Computed values

## CaPbZr2O6 (Amm2)
GGA-PBEsol results
theoretical lowest direct band-gap energy E$_{dir}$: 3.328 eV

## TiSiO$_4$ (F$\bar{4}$3m, no. 216), in the HfSiO$_4$ lattice
PBE0 results
theoretical lowest direct band-gap energy E$_{dir}$: 6.122 eV

## CdI2, sheet
PBE0@PBE results
theoretical lowest direct band-gap energy E$_{dir}$: 4.392 eV

## TaNbO5 (Pm), at 4 GPa
LDA results
theoretical lowest direct band-gap energy E$_{dir}$: 2.857 eV

## ordered Zn$_{0.5}$Cd$_{0.5}$Te (P$\bar{4}$m2, no. 115), at p = 1.5 GPa
GLLB-SC results
theoretical lowest direct band-gap energy E$_{dir}$: 1.627 eV

## InGa2P3 (Imm2), -1% biaxial strain in the (001) plane
HSE06@PBE results
theoretical lowest direct band-gap energy E$_{dir}$: 2.150 eV

## ordered K$_{0.5}$Na$_{0.5}$ZnF$_3$ (Fm$\bar{3}$m, no. 225), at p = 3 GPa
WC results
theoretical lowest direct band-gap energy E$_{dir}$: 3.492 eV

## paraelectric LiNbO$_3$
HSE03 results
theoretical lowest direct band-gap energy E$_{dir}$: 3.606 eV
experiment: LiNbO3 (R3c): smallest direct gap 3.8 eV (single crystal, optical absorption)